Computed values

Within r2SCAN+rVV10, 8L MoSe₂ (AbA BcB CaC AbA BcB CaC AbA BcB stacking) (stacking listed bottom to top, anions in uppercase) (remark: not checked against measurements) is found to have a layer-projected weight of the valence band maximum (VBM) on layer 6 from the bottom of 29 %, a layer-projected weight of the valence band maximum (VBM) on layer 7 from the bottom of 46 %, a layer-projected weight of the valence band maximum (VBM) on layer 8 from the bottom of 17 %, a conduction band edge at a fraction 0.56 of the path from Γ to K with respect to the vacuum level above the slab of -4.397 eV, a share of the CBM partial charge density in layer 1 from the bottom of 24 % and a share of the CBM partial charge density in layer 2 from the bottom of 39 %.

8L WSe₂ (AbA BcB CaC AbA BcB CaC AbA BcB stacking) (stacking listed bottom to top, anions in uppercase) was studied in r2SCAN+rVV10 (remark: not checked against measurements), where its layer-projected weight of the valence band maximum (VBM) on layer 6 from the bottom equals 30 %, its layer-projected weight of the valence band maximum (VBM) on layer 7 from the bottom equals 43 %, its layer-projected weight of the valence band maximum (VBM) on layer 8 from the bottom equals 15 %, its conduction band edge at a fraction 0.56 of the path from Γ to K with respect to the vacuum level above the slab equals -4.073 eV, its share of the CBM partial charge density in layer 1 from the bottom equals 23 % and its share of the CBM partial charge density in layer 2 from the bottom equals 37 %.

6L-WS₂ in the AbA-BcB-AbA-BcB-AbA-BcB configuration (stacking listed bottom to top, anions in uppercase) was studied in rev-vdW-DF2 with spin-orbit coupling (remark: not checked against measurements), where its layer-projected weight of the valence band maximum (VBM) on layer 6 from the bottom equals 3 %, its conduction band edge at a fraction 0.53 of the path from Γ to K with respect to the vacuum level above the slab equals -4.437 eV, its share of the CBM partial charge density in layer 1 from the bottom equals 6 %, its share of the CBM partial charge density in layer 2 from the bottom equals 14 %, its share of the CBM partial charge density in layer 3 from the bottom equals 30 % and its share of the CBM partial charge density in layer 4 from the bottom equals 22 %.